We ran r2SCAN+rVV10 on H2 adsorbed on β-Si3N4(0001) with 6.0 OH and 6.0 NH per nm², carrying the product of O-H* + Mo(C6H6)2 → O-Mo(C6H6)(C6H6·H)* (1.50 nm² cell) (remark: the slab has a lower form) and found that its shortest H–H distance between the molecule and the surface is 2.45 Å and its Q_Bader(adsorbate) is 0.00 e.